At the r2SCAN level, Ba2PbHfO6 (R-3, rhombohedral) shows a calculated hydrostatic deformation potential of the lowest direct gap (dE_g^dir/dlnV) of -10.46 eV.